Calculated properties

Q: What does r²SCAN+rVV10 give for the reaction O-H* + MoO2(acac)2 → O-MoO2(acac)* + Hacac (MoO2(acac)2 = bis(acetylacetonato)dioxomolybdenum) on a-MoO3 surface (4.1 OH nm⁻²) representing the native oxide of molybdenum (simulation cell cross-section 1.46 nm²) (remark: not checked against measurements; a structure isn't fully relaxed; one patch of a glass that a learned potential made)?
A: The overall reaction energy, separated reactants to separated products is -0.60 eV and the E_des of the gaseous product is 0.52 eV.

Q: What does LAK on r²SCAN geometries give for an O atom (bonded to 1 Ga and 3 Zn; 2.98 Å from the defect) at an O vacancy (charge 0; the missing O was bonded to 2 Ga and 1 Zn; nearest metals In at 2.1 Å, Zn at 2.1 Å, Ga at 2.2 Å, Ga at 2.9 Å and In at 3.2 Å) in amorphous InGaZnO4 (remark: such values missed their lab check; a learned potential made the glass)?
A: The C_Q(¹⁷O) is -3.42 MHz.

Q: What does CCSD(T)//ωB97X-D3(BJ) give for the gas-phase dissociative ionization e⁻ + SbHMe → SbH + CH3⁺ + 2 e⁻ (remark: not checked against measurements)?
A: The 0 K thermochemical limit for the reaction is 11.95 eV.

Task: estimate the HSE06 on r²SCAN geometries result for a Ga atom (bonded to 4 O; 3.75 Å from the defect) at an O vacancy holding one H (charge +1; as H on metal; the missing O was bonded to 2 In and 1 Zn; nearest metals In at 1.9 Å, Zn at 2.3 Å, In at 2.6 Å, Ga at 2.9 Å and Ga at 3.3 Å) in a-In–Ga–Zn–O with cation ratio In:Ga:Zn = 3:2:1 (remark: such values missed their lab check; a learned potential made the glass; includes a lasting rearrangement of the glass).
Answer: ⁷¹Ga NMR quadrupolar coupling parameter C_Q 27.1 MHz

Task: estimate the HSE06 hybrid DFT result for a C self-interstitial (C_i) in β-SiC (3C polytype, charge 0, spin 1, about D2d symmetry, nucleus: Si with 4 C at 1.88 to 1.90 Å, 3.46 Å from the atom with the most spin, mean of 8 alike) (remark: the isotropic part lacks core polarization).
Answer: isotropic hyperfine interaction with the ²⁹Si nucleus -1.38 MHz and A_dip(²⁹Si) (A∥ = A_iso + 2A_dip) -0.32 MHz

Q: What does r2SCAN meta-GGA give for a free-standing 0.95 nm diameter [110] nanowire of Al3Sc (Pm-3m, No. 221) (wire stoichiometry Al18Sc6, 24 atoms in the 1D unit cell) (remark: this method missed its lab check on elements' work functions)?
A: The Φ is 3.85 eV.

Task: estimate the ωB97M-V/SMD//B3LYP-D4 result for the second transition state in the aqueous cleavage of the Ti-O bond of Ti(OH)3-OSi(OH)3 (a cluster model of a silicate of Ti) by HF with H3O⁺ (3 further explicit waters, etchant at 1 mol/L, its parts already together, a path on which the metal first binds the new group; at this point: H transfer).
Answer: Wiberg bond order between the central Ti and the leaving O 0.45, q_IAO(central Ti) 1.49 e and IAO atomic charge on the departing O atom -0.92 e

Q: What does rev-vdW-DF2 give for a two-quintuple-layer α-In2Se3 slab (tetrahedral sides away from the van der Waals gap) during interlayer slip from AbBcA-BaCcB to AbBcA-CbAaC (εxx = εyy = -4%, atomic planes listed from the bottom, A/B/C for anions and a/b/c for cations) (remark: not checked against measurements; a layer's own planes slip at some shifts, so it may keep its form only by symmetry; sensitive to the choice of valence shells)?
A: The interlayer binding energy Eb is 17.46 meV Å⁻² and the maximum interlayer shear stress is 318 MPa.

Q: What does r²SCAN on r²SCAN+rVV10 geometries give for reacted RuO4 (turned into CH3O4Ru (with CH3 from the slab, on Si)) on CH3-functionalized a-SiO2 with 4.1 Si-CH3 sites per nm² (coverage 0.69 × 10¹⁴ cm⁻²) (remark: one small patch, and a learned potential made the glass; other products may be lower)?
A: The ΔE_vac relative to the adsorbate-free surface is 0.05 eV.

Task: estimate the r²SCAN+rVV10 result for Ru(EtCp)2 adsorbed on bare TiN(100) (molecular adsorption, coverage 0.86 nm⁻²).
Answer: deformation energy of the substrate 0.02 eV, molecular deformation energy on adsorption 0.05 eV, interaction energy of the deformed adsorbate and surface -1.13 eV and ΔEc,nl on adsorption (nonlocal dispersion term) -0.76 eV

Q: What does ωB97M(2)//PBE0-D3(BJ) give for the gas-phase reaction Si(NMe2)3(hfac) → Si(NMe2)3 + hfac (hfac: hexafluoroacetylacetonato) (remark: not checked against measurements)?
A: The DH_298 (bond dissociation enthalpy) is 472.3 kJ/mol.

Q: What does RPA@PBEsol//r²SCAN+rVV10 give for AlMe3 adsorbed on bare Ge(100), with buckled dimers (p(2×2)) (molecular adsorption, coverage 0.78 nm⁻²) (remark: not checked against measurements; counts from the monomer, though the vapour can be largely dimers; at best metastable, as a reacted form is lower in r2SCAN+rVV10)?
A: The binding energy to the surface (negative if bound) is -0.47 eV.

Task: estimate the a collision-limit estimate on CCSD(T)//PBE0-D3(BJ) result for the gas-phase reaction Al(SiMe3)Cl2 → AlCl2 + SiMe3 (remark: not checked against measurements).
Answer: log10 k∞ (s⁻¹), upper bound, 200 °C -14.8, log10 k∞ (s⁻¹), upper bound, 300 °C -9.0 and log10 k∞ (s⁻¹), upper bound, 400 °C -4.9

Q: What does r²SCAN+rVV10 give for the reaction Al (adatom) + Ge (top layer) → Al (top layer) + Ge (adatom) (an adatom's exchange into the top layer) on clean Ge(001)-2x1 (periodic surface cell, 2.56 nm²) (remark: not checked against measurements)?
A: The E_act is 0.58 eV and the ΔE‡_rev is 0.51 eV.

Q: What does binary-encounter-Bethe (BEB) theory on Hartree-Fock orbitals with an ωB97M-V threshold give for gaseous MoOF4 (name: tetrafluorooxomolybdenum) (remark: not checked against measurements; Hartree-Fock's electronic state may differ from DFT's)?
A: The peak electron-impact total ionization cross section (TICS) is 8.06 Å² and the peak position of the electron-impact ionization cross section is 123 eV.

Task: estimate the transition-state theory on RPBE result for a single Co adatom on the Ni(111) surface (remark: the same calculation in r2SCAN+rVV10 missed its lab check on barriers).
Answer: hopping rate per path in the easiest direction at 25 °C 5.3e+10 s⁻¹ and hopping rate per path in the easiest direction at 100 °C 1.1e+11 s⁻¹